Compound; Symmetry; Functional; Result; experiment
rock-salt lithium fluoride; -; HSEsol; "highest phonon frequency as q → 0 including the nonanalytic term 666 1/cm; ωLO(Γ) 666 1/cm"; zone-centre LO phonon = 665 cm⁻¹ (infrared optical spectra)
potassium triniobate; Cmcm; DFT (LDA); highest phonon frequency as q → 0 including the nonanalytic term 1000 1/cm; -
rock-salt barium oxide; Fm-3m; r²SCANh; "highest phonon frequency as q → 0 including the nonanalytic term 412 1/cm; ωLO(Γ) 412 1/cm"; zone-centre LO phonon = 440 cm⁻¹
rhombohedral tetracesium lead hexabromide; -; BLYP; highest phonon frequency as q → 0 including the nonanalytic term 112 1/cm; -